Computed values

BaPdS2 [No. 63], temp. 600 K / r²SCAN+rVV10 / lattice contribution to the thermal conductivity parallel to a 0.91 W/(m·K) / lattice contribution to the b-axis thermal conductivity 0.87 W/(m·K) / κL,c 1.4 W/(m·K)
AgBiO2 [No. 11], temp. 300 K / r²SCAN+rVV10 / lattice thermal conductivity κL 4.7 W/(m·K) / κ_lat without phonon-isotope scattering 4.7 W/(m·K) / lattice thermal conductivity including grain-boundary scattering (100 nm grains) 3.2 W/(m·K) / lattice component of thermal diffusivity 2.3 mm²/s / volumetric heat capacity at constant volume 2.05 MJ/(m³ K) / heat-capacity-weighted anharmonic linewidth (% of frequency) 3.3
SrPbCdO2Br2 [No. 8], temp. 300 K / DFT (r2SCAN) / lattice thermal conductivity κL 1.3 W/(m·K) / κ_lat without phonon-isotope scattering 1.3 W/(m·K) / lattice thermal conductivity including grain-boundary scattering (100 nm grains) 1.1 W/(m·K) / lattice component of thermal diffusivity 0.80 mm²/s / volumetric heat capacity at constant volume 1.63 MJ/(m³ K) / heat-capacity-weighted anharmonic linewidth (% of frequency) 3.1
M-yttrium tantalate [No. 15], temp. 600 K / DFT (r2SCAN) / lattice thermal conductivity κL 3.1 W/(m·K) / κ_lat without phonon-isotope scattering 3.1 W/(m·K) / lattice thermal conductivity including grain-boundary scattering (100 nm grains) 2.6 W/(m·K) / lattice component of thermal diffusivity 0.98 mm²/s / volumetric heat capacity at constant volume 3.11 MJ/(m³ K) / heat-capacity-weighted anharmonic linewidth (% of frequency) 4.7